Simulation summary

Crystal; Symmetry; Theory; Elastic constant C44 [GPa]; Elastic constant C55 [GPa]; Elastic constant C66 [GPa]
Y2ScRhAl3Ge2; Amm2, no. 38; r²SCAN; 68.9; 98.4; 99.9